According to r2SCAN+rVV10, the reaction N-H* + Cu(hfac)2 → N-Cu(hfac)* + Hhfac (first ligand exchange) on β-Si₃N₄ (0001) surface with NH₂ and NH densities of 6.0 and 6.0 nm⁻², respectively (cell cross-section 1.50 nm² parallel to the surface) has a transition-state interatomic distance of the H–O bond made in the reaction of 1.02 Å, a transition-state interatomic distance of the Cu–N bond made in the reaction of 1.83 Å, a TS bond length of the N–H bond that is cleaved of 1.74 Å, a TS bond length of the shorter of the two Cu–O bonds that are cleaved of 2.28 Å, a transition-state interatomic distance of the Cu–O bond broken in the reaction, larger of two values of 3.20 Å and a lower limit of the transition-state imaginary frequency of 68 cm^-1.

At the transition-state theory with Eckart tunneling on PW6B95-D3(BJ)//ωB97X-D3(BJ) level, the gas-phase reaction of copper N,N'-dimethylacetamidinate, Cu(Me-amd), with atomic hydrogen to form Cu(CH₃NC(CH₃)NCH₂) and H₂ (Me-amd: N,N'-dimethylacetamidinate) (remark: not checked against measurements; in ωB97M-V at 300 °C it's limited by collisions, so only an upper bound; overstated, as the saddle lies below the reactants) shows a log10(k∞/cm³ molecule⁻¹ s⁻¹) at 100 °C of -8.7, a log10(k∞/cm³ molecule⁻¹ s⁻¹) at 200 °C of -8.6, a log10(k∞/cm³ molecule⁻¹ s⁻¹) at 300 °C of -8.6 and a log10(k∞/cm³ molecule⁻¹ s⁻¹) at 400 °C of -8.5.

According to HSE06 ΔSCF on r2SCAN+rVV10 geometries, a C atom (bonded to 3 H and C) of intact adsorbed acetic acid on hydroxylated monoclinic HfO₂(001) surface (7.6 bridging OH/nm²) (areal coverage of 0.95 per square nanometer) (remark: its lab check passed, but had no case like this; at best metastable, as a reacted form is lower) has a binding energy Eb of the carbon 1s level with respect to the vacuum level of the surface without adsorbates (calibrated to one measured line) of 291.25 eV.

According to DFT (r2SCAN), an O atom (bonded to 1 Ga and 2 Zn at 1.79 to 1.97 Å) in amorphous In-Ga-Zn-O (In:Ga:Zn = 5:1:6) (no defects, quench #6) (remark: such values missed their lab check; a learned potential made the glass) has a ¹⁷O quadrupole coupling C_Q (eQV_zz/h) of 4.33 MHz and an asymmetry ηQ of the quadrupole coupling tensor of 0.45.

According to HSE06 on r2SCAN geometries, a Ga atom (bonded to 5 O; 3.60 Å from the defect) at an O vacancy (charge +2; the missing O was bonded to 2 In and 1 Ga; nearest metals Ga at 2.0 Å, In at 2.0 Å, In at 2.5 Å, In at 3.4 Å and In at 3.4 Å) in amorphous In-Ga-O with In:Ga = 2:1 (remark: such values missed their lab check; a learned potential made the glass) has a ⁷¹Ga quadrupole coupling C_Q (eQV_zz/h) of 15.3 MHz.

According to DFT (r2SCAN), an O atom (bonded to 1 In and 2 Ga; 3.55 Å from the defect) at interstitial H (charge +1; as a hydroxyl; nearest metals Ga at 2.4 Å, Ga at 2.5 Å, Ga at 3.2 Å, Ga at 3.2 Å and In at 3.5 Å) in amorphous In-Ga-Zn oxide (In:Ga:Zn = 2:3:1) (remark: such values missed their lab check; a learned potential made the glass; includes a lasting rearrangement of the glass) has a ¹⁷O quadrupole coupling C_Q (eQV_zz/h) of 5.30 MHz and an asymmetry ηQ of the quadrupole coupling tensor of 0.28.

According to r2SCAN+rVV10, cation-codoped polar orthorhombic ZrO₂ containing Sr (3.12% of cation sites) and Mo (3.12% of cation sites) (σ = 0, Zr₃₀SrMoO₆₄ SQS (one configuration), homogeneous P reversal through Pbcm, O anions traversing the metal planes) has a cell volume per cation at the saddle point of 33.36 Å3 and a calculated VBM–CBM gap (at the transition state) of 2.16 eV.

According to r2SCAN+rVV10, a top Hf atom (originally bonded to 6 F; already out on the surface, 6.3 Å from its lattice site) carrying 2 CH3CN on HfO₂(1̄11) (monoclinic, fluorinated surface, 18.3 F/nm²) (with surface reconstruction, 1.31 nm² surface cell) (remark: the surface has many rebuilt forms, and lower ones may exist; the surface is metastable, as it has a lower form) has a net Bader charge on the Hf atom of 2.87 e, a net Bader charge of all ligands of 0.20 e, an outward displacement Δz of the hafnium atom of -0.05 Å, a length of the shortest bond between Hf and a surface atom of 2.14 Å and a CN of Hf to the surface (remaining bonds, excluding ligands) of 3.

At the DD-r2SCAN level, a defect pair of yttrium substituting for titanium and nitrogen substituting for oxygen in anatase (titania) (most stable geometry for each charge state) (remark: the supercell may bias an open shell's anisotropy; not checked against measurements) shows a biaxial strain coefficient of the formation energy ((001) plane, tensile strain positive) in charge state +1, Fermi energy at the valence-band maximum of -142 meV/%, a dE_f/dε for uniaxial stress ∥ [100] (ε > 0 in tension, q = +1, EF = E_VBM, min. over orientations) of -74 meV/% and an upper limit over orientations of the formation energy vs. tensile strain slope, uniaxial stress along [100], charge +1, Fermi energy at the valence band edge of -39 meV/%.

According to DD-RSH-CAM, Pd on B's site in Al7BN8 [Cm] (an ordered alloy) has a 300 K emission peak width (FWHM) for capture of a VBM hole by the -2 charge state of 0.57 eV.

According to DD-PBE0 on HSE06 geometries, a defect pair of lithium substituting for zinc and copper substituting for zinc in wurtzite zinc(II) oxide [P6₃mc] (charge 0, spin 1, about Cs symmetry, nucleus: Zn with 4 O at 1.96 to 2.01 Å, 3.3 Å from the atom with the most spin, mean of 2 alike) has a ⁶⁷Zn quadrupolar coupling constant CQ of 8.70 MHz and a Voronoi atomic spin population ρ of 0.001 electrons.

At the hybrid DFT (HSE06) level, a defect pair of manganese substituting for gallium and arsenic substituting for nitrogen in wurtzite gallium(III) nitride [P6₃mc] (charge 0, spin 2, about C3v symmetry, nucleus: N with 4 Ga at 1.99 to 2.01 Å, 2.54 Å from the atom with the most spin) shows a p-projected spin magnetization within the atom's PAW sphere of 0.009 electrons.

At the r2SCAN on HSE06 geometries level, silver substituting for aluminum in wurtzite aluminum nitride (charge +1, spin 3/2, about C3v symmetry, nucleus: N with 4 Al at 1.87 to 1.90 Å, 4.8 Å from the atom with the most spin, mean of 6 alike) shows an e²Qq/h (¹⁴N) of -0.07 MHz and a Voronoi atomic spin population ρ of 0.037 electrons.

According to DFT (PBEsol), a single Ga adatom on Ir(111) (remark: the same calculation in r2SCAN+rVV10 missed its lab check on metal adatoms) has an atomic adsorption energy with respect to the isolated atom (negative means binding) of -3.989 eV.

At the r2SCAN+rVV10 level, polar o-ZrO₂ with 6.25% of the cations replaced by La and 1.56% of the O sites left vacant as compensation (lattice-matched to the polar phase's (001) plane under 0% biaxial strain, own minimum-energy orientation, cation disorder from a single Zr₃₀La₂O₆₃ SQS) shows a volume/cation of 34.57 Å3 and an average biaxial film stress σf (compressive negative) of 0.0 GPa.

According to DFT (r2SCAN), BP (F-43m) with Ge replacing 1.56% of the B atoms (6.7×10²⁰ cm⁻³) (periodic neutral impurities, r2SCAN lattice of the undoped host) (remark: not checked against measurements) has a SOC-induced change in EF − E_CBM (undoped host, rigid-band approximation, same electron concentration) of 0.000 eV.